Formula	Space group	Case	Method	Remark	Result
AlHMe2 adsorbed on bare monoclinic HfO2(-111)	-	molecular adsorption, coverage 0.76 nm⁻²	rev-vdW-DF2//r2SCAN+rVV10	not checked against measurements; counts from the monomer, though the vapour can be largely dimers	binding energy to the surface (negative if bound) -2.41 eV
surface reaction SiH₃N(CH₃)₂* → N(CH₃)₂* + SiH₃* on CoSi(100) (Co/Si termination) precovered with 0.6 iPr-dad/nm²	-	1.56 nm² cell, iPr-dad: 1,4-diisopropyl-1,4-diazabutadiene	rev-vdW-DF2	this method missed its lab check on clean surfaces' barriers; only an estimate, as no saddle converged	TS energy vs. gas-phase reactant -0.87 eV
Ru(acac)2(CO)₂* -> Ru(acac)2(CO)* + CO* on Ru(10-15), B precoverage 10.6 per nm²	-	1.69 nm² cell, acac: acetylacetonate	harmonic transition-state theory on optB88-vdW//rev-vdW-DF2	the same calculation in rev-vdW-DF2 missed its lab check on clean surfaces' barriers; the surface itself rearranges; the search may have missed a lower arrangement of the layer; DFT didn't follow the whole path; may be too fast, as any rise to the separated fragments isn't counted	decadic logarithm of the forward rate coefficient in s⁻¹ at 200 °C 5.5; decadic logarithm of the forward rate coefficient in s⁻¹ at 300 °C 6.9; decadic logarithm of the forward rate coefficient in s⁻¹ at 400 °C 7.9; log10 of the reaction probability per gas-surface collision at 300 °C 0.0
wurtzite-structure GaN containing 16.7 at.% beryllium and 16.7 at.% silicon relative to total cations	-	unstressed, disorder represented by a single Ga₃₂Be₈Si₈N₄₈ quasirandom cell	r2SCAN+rVV10	-	average Bader charge of N -1.93 e
NbSi2	P6222	C40 structure, in tension along [10-10], other stresses relaxed	r²SCAN	-	true axial stress σ_t under 15% tensile strain 25.9 GPa; true axial stress σ_t under 17.5% tensile strain 25.5 GPa; true axial stress σ_t under 20% tensile strain 18.9 GPa
VSi2	P6222	S migration by the interstitial mechanism, on the way S takes a site of Si and pushes that atom out, in the fastest direction, within the (001) plane	r2SCAN+rVV10 + harmonic transition-state theory on rescaled r2SCAN geometries and vibrations	not checked against measurements; an unconverged hop may be higher; most of the impurity would be trapped at vacancies, so a measured diffusivity would be lower; reaching this path from the most stable site may cost more	log10 of the diffusion coefficient in m²/s at 100 °C -15.5; log10 of the diffusion coefficient in m²/s at 400 °C -11.6; log10 of the diffusion coefficient in m²/s at 800 °C -9.8; diffusion E_a (local Arrhenius slope, 400 °C) 0.65 eV; log₁₀ of the diffusivity prefactor in m²/s at 400 °C -6.7
[CoBr₂(H₂O)₄] in water	-	oct., spin mult. 4	ωB97M-V/SMD//B3LYP-D4 with no outer waters	-	lowest Co–Br WBI 0.24; largest Co–Br Wiberg bond order 0.25; Co–O(water) Wiberg bond order 0.15
amorphous In-Ga-Zn-O (In:Ga:Zn = 3:2:1)	-	Ga atom (neighbours O at 1.85, 1.91, 2.04 and 2.09 Å; H at 1.62 Å; nearest metal In at 3.07 Å; 1.62 Å from the defect) at an O vacancy holding one H (charge -1; as H on metal; the missing O was bonded to 2 In and 1 Ga; nearest metals Ga at 1.9 Å, In at 2.3 Å, In at 2.3 Å, In at 3.3 Å and In at 3.5 Å)	HSE06 ΔSCF on r2SCAN geometries	not checked against measurements; a learned potential made the glass; it may ionize in a larger cell; metals trap two of the electrons, and in HSE06 such forms are almost never as stable as charge +1; without the cell's charged background, about 0.2 eV higher per unit of positive charge	Ga 2p core-level binding energy shift relative to the Ga average in the defect-free film -0.26 eV
diffusion of the interstitial N along the coincidence interface of tetragonal MoSi2(110) with Ta-terminated WC-type TaN(0001)	-	matched at 4:9 surface cells, rotated by 0.1°, TaN strained by 2.8% and 2.5%	RPBE	the same calculation in r2SCAN missed its lab check; an idealized interface	E_segr vs the same defect in bulk MoSi₂ (<0 = bound) -3.97 eV
Ge(111), with one H on each top Ge atom	-	etch step (*Ge)GeF3 + HF(g) + NH3(g) → *GeH + GeF4(g) + NH3(g) (HF breaking the last Ge-Ge back bond, with NH3 as the proton's relay; once the site has reacted with 2 HF), 1.25 nm² cell	RPBE//r2SCAN+rVV10	not checked against measurements; may include the relief of strain in an etched pit	ΣE(isolated products) − ΣE(isolated reactants) -0.24 eV; reaction energy ΔE_r (free reactants to adsorbed products, desorption excluded) 0.22 eV; energy cost of releasing both volatile products from the surface into the gas phase -0.46 eV
non-crystalline Si₃N₄ with surface concentrations [NH₂] = 4.3 nm⁻² and [NH] = 4.3 nm⁻²	-	etch step (*N)3Si(NH2) + HF(g) → (*N)2SiF(NH2) + *NH (HF breaking the Si-N back bond), initial d(Si-N) = 1.73, 1.73, 1.79, 1.79 Å at the reacting Si, 1.79 Å bond broken, cell area 1.16 nm²	transition-state theory on RPBE//r2SCAN+rVV10	r2SCAN+rVV10 missed its lab check on barriers; a higher saddle may lie on the way; its edge-sharing tetrahedra may be unusually reactive; one patch of a glass that a learned potential made; one site of one small amorphous model; the surface is metastable, as it has a lower form	log10 of the rate constant in s⁻¹ for passage from the adsorbed state through the TS at 25 °C -6.2; log10 of the rate constant in s⁻¹ for passage from the adsorbed state through the TS at 250 °C 1.6; log10 of the rate constant in s⁻¹ for passage from the adsorbed state through the TS at 600 °C 5.7
α-quartz SiO2	P3221	C on O's site next to interstitial K, charge 0, spin 1/2, about C1 symmetry, nucleus: K with 8 O at 2.48 to 3.01 Å, part of the defect, 4.96 Å from the atom with the most spin	PBEsol on HSE06 geometries	-	integrated spin magnetization in the atom's Voronoi volume 0.000 electrons
pseudomorphic Al0.25Ga0.75N on GaN(0001)	-	N atom (bonded to 1 Al at 1.91 Å and 3 Ga at 1.94 to 1.96 Å; 3.2 Å from the defect's centre; 4.1 Å into the Al0.25Ga0.75N from the interface at the N face (000-1) of GaN) at an N vacancy (charge +1; 4.1 Å into the Al0.25Ga0.75N from the interface at the N face (000-1) of GaN) in a stack	PBEsol ΔSCF on HSE06 geometries	atoms' shifts narrowly missed their lab check; one small model of the interface; the alloy is an ordered stand-in; includes this model's interface dipole	N 1s binding energy minus its average over interior sites of the GaN without the defect 0.28 eV; initial-state term of the N 1s XPS chemical shift, measured from the mean peak position within the GaN layer of the defect-free model 0.25 eV; total N 1s BE shift minus its initial-state part (ref. mean line inside defect-free GaN) 0.03 eV
reaction Al(CH3CH(CH2)CH3)* + H* → Al* + CH3CH(CH3)CH3* on Al-terminated D023-ZrAl3(110)	-	-	rev-vdW-DF2	this method puts whole depositions too far uphill	ΔE_r (each adsorbed species calculated separately) -0.14 eV
O monovacancy near the interface of Al₂O₃-capped, In-terminated InP(001)	-	3.3 Å into the amorphous Al2O3 from interface 2, the lower cation-terminated (001) face of InP against Al2O3, at a site bonded to 3 Al	TASK	one site in one model; one charge is only metastable; a nearby site is lower; a lower state of another sort isn't counted; includes a wider rearrangement of the stack; a lower structure may be missing; the same calculation in HSE06 missed its lab check	trap energy E_T − E_V for the +2/+1 transition, with respect to the InP valence band 2.47 eV
wurtzite-structure AlN containing 4.17 at.% beryllium and 4.17 at.% tin relative to total cations	-	no applied stress, one quasirandom Al₄₄Be₂Sn₂N₄₈ supercell, single-domain homogeneous reversal by way of the h-BN-type structure	GGA-PBEsol	the same calculation in r2SCAN+rVV10 missed its lab check; real films switch at far lower fields	intrinsic switching field from the maximum slope of the energy path, forward 27.0 MV/cm; intrinsic E_c from the steepest slope of the path (backward) 27.4 MV/cm
vapor-phase conversion of RhCl₃ to Rh(CH₃C(O)O)Cl₂ by protonolysis with CH₃C(O)OH (byproduct HCl)	-	-	PBE0-D3(BJ)//ωB97X-D3(BJ)	the same calculation in ωB97M-V missed its lab check on transition metals' reaction enthalpies; a ground state's spin is unsure	ΔH_rxn at 298 K -34.8 kJ mol⁻¹
In_5 on bare CoSi₂(111) terminated by a Si-Co-Si trilayer	-	most favorable stacked or standing-up configuration	r2SCAN+rVV10	the heaped form may be barely stable, or a saddle	shortest In-In internuclear distance in the cluster 2.93 Å; nearest-neighbor distance to a surface Co atom 2.71 Å; Bader net charge on the supported cluster (positive = electron-deficient) 1.38 e; net spin magnetisation of the cluster by Hirshfeld partitioning 0.0 Bohr magnetons; adhesion energy of the cluster to the support, without cluster relaxation energy (positive = attractive) 8.98 eV
interstitial oxygen near the SiO₂/Si(111) heterointerface	-	on the a-SiO₂ side, 5.6 Å from interface 2, bonds to Si: 2 at charge 0, 2 at charge -2	HSE	one site in one model; the defect moves or rebonds away from this site; its depth differs with its charge	total spin moment in charge state -2 0.00 Bohr magnetons; shortest bond distance from the O atom, to a neighbouring Si, charge state -2 1.602 Å; IAO charge of the O atom, charge state -2 -0.93 e
reaction SiF₂(NH₂)(N(SiH₃)₂) + H₂O₂ → SiF₂(NH₂)(OOH) + SiH₃(NHSiH₃) in aqueous solution	-	undissociated solutes at 1 mol L⁻¹ in pure water, no explicit solvent molecules	PBE0-D3(BJ)/SMD//B3LYP-D4	checked against only a few measurements	reaction free energy at 25 °C -7.3 kJ mol⁻¹
an extra Ti atom in amorphous HfAl2O5	-	mean over cells' lowest sites	PBEsol on r2SCAN geometries	not checked against measurements; a learned potential made the glass	(4+/3+) thermodynamic transition level above the valence band edge 2.64 eV; (3+/0) thermodynamic transition level above the valence band edge 3.21 eV
vapor-phase conversion of TiF₄ and GeH₃ into TiF₃ and GeH₃F by an abstraction mechanism	-	-	r2SCAN-D4//ωB97X-D3(BJ)	the same calculation in ωB97M-V missed its lab check on activation energies; the saddle lies below the separated products	298 K activation enthalpy for the doublet channel measured from the separated-reactant asymptote 33.1 kJ mol⁻¹
W(CH₃)₆* dissociation into W(CH₂)(CH₃)₅* and H* on the Si-terminated (112) surface of tetragonal WSi₂ with 18.5 preadsorbed W atoms per nm²	-	lateral cell area: 1.24 nm²	rev-vdW-DF2	this method missed its lab check on clean surfaces' barriers; the layer is metastable; only an estimate, as no saddle converged; the clean surface's value is doubtful; further bonds break past the saddle; it binds differently on the clean surface	ΔE_TS relative to the clean surface (gas-phase reference for both) -4.80 eV
threefold As with two Ga and one As neighbour, carrying a dangling bond, near the interface of Al₂O₃ on As-terminated GaAs(001)	-	1.2 Å into the GaAs from interface 1, the upper As-terminated (001) face of GaAs against Al2O3, total charge -1, reaction: As-H + H in a bond of the channel → bare As + H2	HSE	one path at one site in one model; the bonds that change differ from those named; not checked against measurements	reaction energy 0.09 eV